Crystal & Space group & Case & Method & Result \\
\hline
MgYAuCu & F-43m & - & r²SCAN+D3(BJ) & volume per atom 19.0 Å³/atom \\
scheelite-type SrMoO4 & I41/a & Hf substituting for Sr, 1 in 4 & DFT-HSE06 & calculated largest spacing between adjacent energy levels near the Fermi level 2.647 eV; calculated HOMO-LUMO gap 1.065 eV; net spin magnetic moment per cell 2 Bohr magnetons; maximum spin magnetic moment on a single atom 0.755 Bohr magnetons \\